DFT results

formula  system  method  remark  core-level Si 2p binding-energy shift (relative to the mean line inside the Si without the defect) [eV]
SiO2 on Si(111)  Si atom (bonded to 3 Si at 2.37 to 2.38 Å; 0.0 Å from the defect's centre; 0.3 Å into the Si from the interface) at a Si dangling bond (backed by three Si, a centre of the Pb family) (charge -1; 0.3 Å into the Si from the interface) in a stack  r²SCAN ΔSCF on HSE06 geometries  atoms' shifts narrowly missed their lab check; one small model of the interface; the frozen core made Si's shifts 12% too large in test molecules  -1.42